| formula | space group | method | speed of sound (shear waves, polycrystal) [km s⁻¹] | elastic-constant Debye temperature T$_D$ [K] |
|---|---|---|---|---|
| CuNiRh$_4$S$_8$ | F$\bar{4}$3m, cubic | PET-OMat-S (machine-learned potential) | 2.287 | 300.4 |
| CsRb$_3$Au$_4$ | Im$\bar{3}$m, cubic | PET-MAD-S 1.6 (machine-learned potential) | 1.082 | 109.3 |
| Si$_4$GeC$_3$ | P$\bar{4}$3m, cubic | DFT-PBE | 5.494 | 772.0 |
| InGa$_3$P$_2$As$_2$ | Fmm2, orthorhombic | DFT-PBE | 2.911 | 335.3 |